First-principles data

r2SCAN meta-GGA predicts that ScHf2Pd2 in P4/mbm has an absorptive part of the interband relative permittivity at 3 eV of 7.7 and an absorptive part of the interband relative permittivity at 5 eV of 9.7.

r2SCAN meta-GGA gives tetragonal Pt$_{4}$Ta$_{3}$ in I4/mmm, No. 139 an absorptive part of the interband relative permittivity at 0.5 eV of 33, an absorptive part of the interband relative permittivity at 0.75 eV of 32, an absorptive part of the interband relative permittivity at 1 eV of 20, an absorptive part of the interband relative permittivity at 1.25 eV of 21, an absorptive part of the interband relative permittivity at 1.5 eV of 21 and an absorptive part of the interband relative permittivity at 2 eV of 17.

r2SCAN meta-GGA predicts that tetragonal Ga$_{3}$La$_{2}$Rh$_{4}$Sc in P$\bar{4}$m2, No. 115 has an absorptive part of the interband relative permittivity at 3 eV of 16 and an absorptive part of the interband relative permittivity at 5 eV of 7.5.

r2SCAN meta-GGA gives body-centered cubic rubidium an absorptive part of the interband relative permittivity at 3 eV of 0.10 and an absorptive part of the interband relative permittivity at 5 eV of 0.14.

r2SCAN meta-GGA gives tetragonal AuPdZn$_{5}$ in P4/mmm, No. 123 an absorptive part of the interband relative permittivity at 3 eV of 6.8 and an absorptive part of the interband relative permittivity at 5 eV of 4.3.

r2SCAN+rVV10 gives Ba2IrS in P21/m an absorptive part of the interband relative permittivity at 3 eV of 5.9 and an absorptive part of the interband relative permittivity at 5 eV of 5.6.

r2SCAN meta-GGA predicts that tetragonal Ir$_{2}$PdTa in P4/mmm, No. 123 has an absorptive part of the interband relative permittivity at 3 eV of 33 and an absorptive part of the interband relative permittivity at 5 eV of 11.

r2SCAN meta-GGA predicts that Y4Pd2Zn5 in P2/m has an absorptive part of the interband relative permittivity at 0.5 eV of 112, an absorptive part of the interband relative permittivity at 0.75 eV of 59, an absorptive part of the interband relative permittivity at 1 eV of 34, an absorptive part of the interband relative permittivity at 1.25 eV of 25, an absorptive part of the interband relative permittivity at 1.5 eV of 20 and an absorptive part of the interband relative permittivity at 2 eV of 13.

r2SCAN meta-GGA gives PdAl3 in P21/m an absorptive part of the interband relative permittivity at 3 eV of 19 and an absorptive part of the interband relative permittivity at 5 eV of 5.6.

r2SCAN meta-GGA predicts that tetragonal IrNb$_{2}$Pd in P4/mmm, No. 123 has an absorptive part of the interband relative permittivity at 3 eV of 21 and an absorptive part of the interband relative permittivity at 5 eV of 14.

r2SCAN meta-GGA predicts that monoclinic Mg$_{11}$RhY in C2/m, No. 12 has an absorptive part of the interband relative permittivity at 3 eV of 9.3 and an absorptive part of the interband relative permittivity at 5 eV of 2.3.

r2SCAN+rVV10 gives Th2OsI2 in R-3m an absorptive part of the interband relative permittivity at 0.5 eV of 39, an absorptive part of the interband relative permittivity at 0.75 eV of 20, an absorptive part of the interband relative permittivity at 1 eV of 5.5, an absorptive part of the interband relative permittivity at 1.25 eV of 2.4, an absorptive part of the interband relative permittivity at 1.5 eV of 3.0 and an absorptive part of the interband relative permittivity at 2 eV of 4.7.

r2SCAN meta-GGA gives monoclinic Cu$_{3}$Pd$_{2}$Pt$_{2}$ in C2/m, No. 12 an absorptive part of the interband relative permittivity at 3 eV of 11 and an absorptive part of the interband relative permittivity at 5 eV of 4.9.

r2SCAN meta-GGA predicts that tetragonal Al$_{6}$AuSr in P4/mmm, No. 123 has an absorptive part of the interband relative permittivity at 3 eV of 23 and an absorptive part of the interband relative permittivity at 5 eV of 3.9.

r2SCAN meta-GGA gives tetragonal CuNi$_{5}$Ti$_{4}$ in P4/mmm, No. 123 an absorptive part of the interband relative permittivity at 0.5 eV of 115, an absorptive part of the interband relative permittivity at 0.75 eV of 49, an absorptive part of the interband relative permittivity at 1 eV of 26, an absorptive part of the interband relative permittivity at 1.25 eV of 19, an absorptive part of the interband relative permittivity at 1.5 eV of 18 and an absorptive part of the interband relative permittivity at 2 eV of 15.

r2SCAN meta-GGA gives monoclinic Ga$_{2}$Mg$_{2}$Pd$_{3}$ in C2/m, No. 12 an absorptive part of the interband relative permittivity at 3 eV of 8.0 and an absorptive part of the interband relative permittivity at 5 eV of 6.7.